First-principles data

gas-phase dissociative ionization e⁻ + SiF2(OMe) → SiF2⁺ + OCH3 + 2 e⁻ by r2SCAN-D4//ωB97X-D3(BJ) (remark: not checked against measurements) → Eth (thermochemical, 0 K) 13.42 eV
F⁺ fragment ion production via e⁻ + SiF2(OSiH3) → SiF(OSiH3) + F⁺ + 2e⁻ in the gas phase by B2GP-PLYP-D3(BJ)//ωB97X-D3(BJ) (remark: not checked against measurements) → Eth (thermochemical, 0 K) 21.95 eV
gas-phase C2H4⁺ formation via e⁻ + Co(C2H4)2 → Co(C2H4) + C2H4⁺ + 2e⁻ by CCSD(T)//ωB97X-D3(BJ) (remark: not checked against measurements; a ground state's spin is unsure) → Eth (thermochemical, 0 K) 12.42 eV
gas-phase dissociative electron attachment e⁻ + BMe2(OSiH3) → BMe(OSiH3)⁻ (rearranged) + CH3 by ωB97M-V//ωB97X-D3(BJ) (remark: not checked against measurements) → Eth (thermochemical, 0 K) 2.58 eV
the gas-phase dissociative electron attachment e⁻ + RuCpMe → RuMe + Cp⁻ by B2GP-PLYP-D3(BJ)//ωB97X-D3(BJ) (remark: not checked against measurements) → Eth (thermochemical, 0 K) 2.34 eV
gas-phase ion-pair formation e⁻ + ZnMe(NHtBu) → ZnMe⁻ + NHtBu⁺ (rearranged) + e⁻ by r2SCAN-D4//ωB97X-D3(BJ) (remark: not checked against measurements) → Eth (thermochemical, 0 K) 7.49 eV
gas-phase dissociative electron attachment e⁻ + 4-ClC6H4NH2 → C6H6N⁻ (SMILES Nc1cc[c]cc1) + Cl, parent molecule: 4-chloroaniline by B2GP-PLYP-D3(BJ)//ωB97X-D3(BJ) (remark: not checked against measurements) → Eth (thermochemical, 0 K) 3.20 eV
gas-phase dissociative ionization e⁻ + Me2O → OCH3⁺ (rearranged) + CH3 + 2 e⁻, parent molecule: dimethyl ether by r2SCAN-D4//ωB97X-D3(BJ) → Eth (thermochemical, 0 K) 10.58 eV
the gas-phase dissociative ionization e⁻ + WI5 → WI4 + I⁺ + 2 e⁻ by PBE0-D3(BJ)//ωB97X-D3(BJ) (remark: not checked against measurements; includes a large, rough spin-orbit shift) → Eth (thermochemical, 0 K) 11.63 eV
gas-phase DEA channel La(SH)3 + e⁻ → La(SH)2⁻ + SH by B2GP-PLYP-D3(BJ)//ωB97X-D3(BJ) (remark: not checked against measurements; a ground state's spin is unsure) → Eth (thermochemical, 0 K) 2.72 eV
gas-phase dissociative electron attachment e⁻ + AlMe2(CH2tBu) → AlMe2 + CH2tBu⁻ by PBE0-D3(BJ)//ωB97X-D3(BJ) (remark: not checked against measurements) → Eth (thermochemical, 0 K) 3.25 eV
the gas-phase dissociative electron attachment e⁻ + InMe(OH)2 → InMe(OH)⁻ + OH by ωB97M-V//ωB97X-D3(BJ) (remark: not checked against measurements) → Eth (thermochemical, 0 K) 2.10 eV
gas-phase DEA channel FeO(OH) + e⁻ → FeO + OH⁻ by CCSD(T)//ωB97X-D3(BJ) (remark: not checked against measurements; some of this molecule's thresholds have a large triples correction; a ground state's spin is unsure) → Eth (thermochemical, 0 K) 2.34 eV
the gas-phase dissociative ionization e⁻ + HfH2F → HfHF⁺ + H + 2 e⁻ by ωB97M-V//ωB97X-D3(BJ) (remark: not checked against measurements; a structure keeps a stray imaginary mode) → Eth (thermochemical, 0 K) 10.38 eV
e + CHBrI2 → Br + CHI2+ + 2e (dissociative ionization, gas phase) by PBE0-D3(BJ)//ωB97X-D3(BJ) → Eth (thermochemical, 0 K) 10.25 eV
the gas-phase ion-pair formation e⁻ + Hf(NMe2)3(OMe) → Hf(NMe2)3⁺ + OCH3⁻ + e⁻ by r2SCAN-D4//ωB97X-D3(BJ) (remark: not checked against measurements) → Eth (thermochemical, 0 K) 8.89 eV
gas-phase dissociative ionization e⁻ + TiCl4(NCMe) → TiCl3(NCMe)⁺ + Cl + 2 e⁻, NCMe: acetonitrile by B2GP-PLYP-D3(BJ)//ωB97X-D3(BJ) (remark: not checked against measurements) → Eth (thermochemical, 0 K) 10.16 eV
F⁻ formation from gaseous GaF(OH) by electron-induced ion-pair dissociation, leaving Ga(OH)⁺ by r2SCAN-D4//ωB97X-D3(BJ) (remark: not checked against measurements) → Eth (thermochemical, 0 K) 9.61 eV
gas-phase ion-pair formation e⁻ + BMe(NH2) → B(NH2)⁺ + CH3⁻ + e⁻ by ωB97M-V//ωB97X-D3(BJ) (remark: not checked against measurements) → Eth (thermochemical, 0 K) 11.83 eV
gas-phase ion-pair formation e⁻ + Sn(OtBu)3 → Sn(OtBu)2⁻ + OtBu⁺ (rearranged) + e⁻ by B2GP-PLYP-D3(BJ)//ωB97X-D3(BJ) (remark: not checked against measurements) → Eth (thermochemical, 0 K) 6.67 eV
gas-phase dissociative ionization e⁻ + Ru(CO)3(py) → Ru(CO)2(py) + CO⁺ + 2 e⁻, py: pyridine by PBE0-D3(BJ)//ωB97X-D3(BJ) (remark: not checked against measurements) → Eth (thermochemical, 0 K) 15.80 eV
Cl⁻ production by DEA to gas-phase WF3Cl2 with WF3Cl as the neutral fragment by ωB97M-V//ωB97X-D3(BJ) (remark: not checked against measurements; a ground state's spin is unsure) → Eth (thermochemical, 0 K) -0.28 eV
the gas-phase ion-pair formation e⁻ + PbBr → Pb⁺ + Br⁻ + e⁻ by B2GP-PLYP-D3(BJ)//ωB97X-D3(BJ) (remark: not checked against measurements) → Eth (thermochemical, 0 K) 6.59 eV
electron-induced ionization and fragmentation of an isolated FeH2(CO)2 molecule into a rearranged FeH2(CO)⁺ ion and a neutral CO fragment (2 outgoing electrons) by ωB97M-V//ωB97X-D3(BJ) (remark: not checked against measurements; unsure, as CCSD(T) disagrees) → Eth (thermochemical, 0 K) 7.65 eV
O⁻ formation from gaseous ClO3 by electron-induced ion-pair dissociation, leaving ClO2⁺ by r2SCAN-D4//ωB97X-D3(BJ) (remark: not checked against measurements) → Eth (thermochemical, 0 K) 10.96 eV
gas-phase DEA reaction SeOF3 + e⁻ → SeF3⁻ + O by r2SCAN-D4//ωB97X-D3(BJ) (remark: not checked against measurements) → Eth (thermochemical, 0 K) -0.05 eV
gas-phase dissociative ionization e⁻ + SiCl2(NCMe) → SiCl2 + MeCN⁺ + 2 e⁻, NCMe: acetonitrile by CCSD(T)//ωB97X-D3(BJ) (remark: not checked against measurements) → Eth (thermochemical, 0 K) 12.53 eV
electron-induced dipolar dissociation of gaseous SnCl(NH2)2 into SnCl(NH2)⁺ and NH2⁻ by ωB97M-V//ωB97X-D3(BJ) (remark: not checked against measurements) → Eth (thermochemical, 0 K) 9.54 eV
gas-phase dissociative electron attachment e⁻ + SnMeF → SnMe + F⁻ by CCSD(T)//ωB97X-D3(BJ) (remark: not checked against measurements) → Eth (thermochemical, 0 K) 1.76 eV
the gas-phase dissociative electron attachment e⁻ + Ti(allyl)Cl3 → TiCl3⁻ + allyl by r2SCAN-D4//ωB97X-D3(BJ) (remark: not checked against measurements) → Eth (thermochemical, 0 K) 0.00 eV
dissociative electron attachment to gas-phase HfCl yielding Cl⁻ and Hf by r2SCAN-D4//ωB97X-D3(BJ) (remark: not checked against measurements; an atom's spin-orbit lowering may be too small) → Eth (thermochemical, 0 K) 1.54 eV
reaction Cu(NH3)(g) + e⁻ → Cu⁻(g) + NH3(g) by r2SCAN-D4//ωB97X-D3(BJ) (remark: not checked against measurements) → Eth (thermochemical, 0 K) -0.52 eV